Simulation summary

r2SCAN+rVV10 predicts that C4H6Ag2F6O7S2 (P-1, no. 2) has an energy cost of exfoliation per unit area (ΔE_exf) of 10.6 meV Å⁻², an energy per atom required to isolate a layer from the bulk of 11 meV atom⁻¹, a monolayer ionization potential of 6.15 eV and a monolayer electron affinity of 2.78 eV.